Computed values

RPBE predicts that Ti guest atoms at the symmetric (11-21)[1-100] tilt boundary of hcp Ru (GB solute coverage = 1.19 atoms nm⁻²) (remark: the same calculation in r2SCAN missed its lab check) has a segregation energy from its most stable site in bulk Ru (negative if bound) (most stable site) of -0.39 eV.